amorphous SiO2 with 4.1 OH per nm², C atom (bonded to 2 H, N and C; C-N 1.46 Å, C-C 1.52 Å; one of 3 alike) of intact adsorbed Hf(NEtMe)4, coverage 0.69 per nm² by r2SCAN ΔSCF on r2SCAN+rVV10 geometries (remark: not checked against measurements; one small patch, and a learned potential made the glass; the surface is metastable, as it has a lower form; at best metastable, as a reacted form is lower) → core-level C 1s binding-energy shift (relative to C bonded to 2 H, N and C in gaseous Hf(NEtMe)4) 0.06 eV, initial-state part of the C 1s shift (relative to C bonded to 2 H, N and C in gaseous Hf(NEtMe)4) 0.77 eV, final-state (screening) part of the C 1s shift (relative to C bonded to 2 H, N and C in gaseous Hf(NEtMe)4) -0.71 eV